DFT (r2SCAN) gives an O atom (neighbours Ga at 1.87 Å (which has 4 O), Zn at 1.89 Å (4 O), Zn at 1.96 Å (4 O); 2.54 Å from the defect) at an O vacancy (charge 0; the missing O was bonded to 1 In and 3 Zn; nearest metals In at 1.6 Å, Zn at 1.8 Å, Zn at 2.2 Å, Zn at 2.6 Å and In at 3.2 Å) in amorphous-phase InGaZnO4 (remark: such values missed their lab check; a learned potential made the glass) a C_Q(¹⁷O) of -4.32 MHz and an asymmetry η_Q of the quadrupole coupling tensor of 0.74.